Calculated properties

When ordered In0.75Al0.25Sb0.625As0.375 [C2] is calculated with PBE, the mixing energy relative to In3AlSb4 and In3AlAs4 in the Pmm2 structure is 13.08 meV/atom.